Calculated properties

Within HSE12s, Ta5Nb (space group Cmmm) is found to have a calculated energy gap of 0.00 eV.
Within SOGGA, IrNiPt$_{2}$Ta$_{2}$Zn$_{2}$ (space group C222) is found to have a calculated energy gap of 0.00 eV.